Ga2Sr3P4 (No. 15) by r²SCAN (remark: without LO-TO splitting) -> maximum zone-center phonon frequency (no LO-TO splitting) 348 cm⁻¹